Ta2MoWN4 in P-6m2 (1/1 SL) was studied in LDA, where its density of states within about 0.4 eV of the Fermi energy equals 0.418 states/eV per atom.